Task: estimate the RPBE//rev-vdW-DF2 result for HCOOH(a) → HCOO(a) + H(a) on Ir(211) precovered with 1.6 hexafluoroacetylacetonato ligands/nm² (1.82 nm² cell, hfac: hexafluoroacetylacetonate) (remark: the clean surface's cell may differ in width).
Answer: transition-state energy relative to that on the clean surface, both referenced to the gas phase -0.05 eV

Q: What does harmonic transition-state theory on rev-vdW-DF2 give for the conversion of one adsorbed N2H4 to 2 adsorbed NH2 species on the ruthenium (0001) surface precovered by CH2CHCH2 at an areal density of 2.9 per nm² (in-plane cell area 1.02 nm²) (remark: this method missed its lab check on clean surfaces' barriers)?
A: The decadic logarithm of the forward rate coefficient in s⁻¹ at 200 °C is 10.1, the decadic logarithm of the forward rate coefficient in s⁻¹ at 300 °C is 10.6, the decadic logarithm of the forward rate coefficient in s⁻¹ at 400 °C is 11.0 and the log10 of the reverse reaction rate per site in s⁻¹ at unit coverages and 300 °C is -7.4.

Task: estimate the r2SCAN+rVV10 result for the etch step (*Ge)GeCl3 + Cl2(g) → *GeCl + GeCl4(g) (Cl2 breaking the last Ge-Ge back bond; once the site has reacted with 2 HCl) on Ge(111) surface with each topmost Ge atom bonded to one H atom (simulation cell of 1.25 nm²) (remark: its k-points omit Γ, so the gap may be too wide).
Answer: energy of the highest occupied state of the initial slab, referenced to vacuum -5.42 eV and slab conduction band minimum (CBM) including surface states, relative to vacuum, before reaction -4.38 eV

Task: estimate the HSE06 on r2SCAN geometries result for a Ga atom (bonded to 4 O; to 5 O without the defect; 3.81 Å from the defect) at interstitial H (charge -1; as a hydroxyl; nearest metals In at 2.5 Å, In at 2.6 Å, In at 2.7 Å, In at 2.7 Å and In at 3.0 Å) in a-InGaZnO (In:Ga:Zn = 10:1:1) (remark: such values missed their lab check; a learned potential made the glass; it may ionize in a larger cell; metals trap two of the electrons, and in HSE06 such forms are almost never as stable as charge +1; includes a lasting rearrangement of the glass).
Answer: ⁷¹Ga C_Q 27.1 MHz

Q: What does r2SCAN+rVV10 give for the band of the Se-H stretch of weakly hydrogen-bonded SeH bonded to Si (one mode per cell) at the reacting site after the step H2Se(g) → SeH* + H* (at the two atoms of one dimer (bare Si and bare Si)) on otherwise Cl-terminated Si(001)-2×1 (in-plane cell area of 2.4 nm²) (remark: the product may have lower forms)?
A: The d_avg of the bonds involved in the stretching mode is 1.473 angstrom, the interatomic force constant along the bond axis, from the Cartesian Hessian is 20.6 eV/Å² and the H···Cl hydrogen-bond length is 2.65 angstrom.

Task: estimate the optB88-vdW on rev-vdW-DF2 geometries result for an ordered monolayer of the carboxylic acid C7H6O2 (R-COOH → RCOO* + ½ H2, R = phenyl) on bare NiAl(110) surface (molecules packed at 4.33 per nm², 2 to a cell) (remark: this kind of calculation missed its lab check; such changes were mostly too negative; noisy by about 0.05 eV).
Answer: overlayer-induced change in work function ΔW -1.92 eV

Q: What does r²SCAN give for t-phase HfO2 (space group P42/nmc) with 6.25 cation% Y and 6.25 cation% V (fully relaxed, single Hf28Y2V2O64 SQS) (remark: not checked against measurements; the tetragonal cell is distorted, and is tetragonal only on average)?
A: The shortest lattice parameter of the pseudocubic cell is 5.071 angstrom, the length of the middle pseudocubic axis is 5.087 angstrom and the longest pseudocubic lattice constant is 5.221 angstrom.

Q: What does r²SCAN give for the Ge–N complex (GeSi–NO) in low quartz (SiO2) (lowest formation energy configuration for each q) (remark: the supercell may bias an open shell's anisotropy; not checked against measurements)?
A: The slope of the defect formation energy versus biaxial strain in the (001) plane (tensile positive) for charge state 0 is -24 meV/%, the strain derivative of the defect formation energy for uniaxial stress along [100] (tensile strain positive), charge state 0, minimum over defect orientations is -24 meV/% and the maximum ∂E_form/∂ε over orientations, uniaxial tension along [100] with lateral relaxation, charge state 0 is -3 meV/%.

Q: What does r2SCAN+rVV10//rev-vdW-DF2 give for the reaction Rh(acac)(cod)* → Rh(cyclo[CH2CH2CHCHCH2CHCHCH])(acac)* + H* on Rh(111) precovered with 23.5 B per nm² (1.57 nm² cell, acac: acetylacetonate, cod: 1,5-cyclooctadiene) (remark: the same calculation in rev-vdW-DF2 missed its lab check on clean surfaces' barriers; the layer has a lower arrangement that the search missed; the surface itself rearranges; the search may have missed a lower arrangement of the layer; the slab's lower magnetic state isn't used)?
A: The transition-state level on the energy profile, with the gas-phase reactant as zero is -0.84 eV.

Q: What does r2SCAN+rVV10 on rev-vdW-DF2 geometries give for an ordered monolayer of the carboxylic acid C9H18O2 (R-COOH → RCOO* + H*, R = octyl, H* on a surface anion) on clean hexagonal La2O3(0001) slab (remark: not checked against measurements; a small difference, which magnifies errors; at one density or more, includes a rearrangement of the surface)?
A: The differential reaction energy per molecule from 2.99 to 3.74 molecules/nm² (negative = favorable) is -3.4 eV and the differential reaction energy per molecule from 3.74 to 4.99 molecules/nm² (negative = favorable) is -1.7 eV.

Q: What does HSE06 ΔSCF give for a Zr atom (bonded to 5 O at 1.94 to 2.24 Å and 1 Si at 2.88 Å; 2.0 Å from the defect's centre; 1.3 Å into the amorphous ZrO2 from the interface) at an O vacancy (charge 0; 0.3 Å into the amorphous ZrO2 from the interface) in a stack of a-ZrO2-coated a-SiO2 (remark: atoms' shifts narrowly missed their lab check; one small model of the interface)?
A: The Zr 3d XPS peak shift toward higher binding energy from the average position inside the amorphous ZrO2 before the defect is introduced is -0.51 eV.

Q: What does rev-vdW-DF2//r2SCAN+rVV10 give for the etch step (*C)3Si• + SF4(g) → (*C)3SiF + SF3(g) (the dangling bond taking F from SF4) on 4H-SiC(0001), with one H on each top Si atom (0.98 nm² cell) (remark: not checked against measurements; a structure isn't fully relaxed; on the hexagonally stacked one of this polytype's two terraces)?
A: The net energy change from isolated reactants to isolated products is -2.48 eV and the desorption energy of the gas-phase product is 0.21 eV.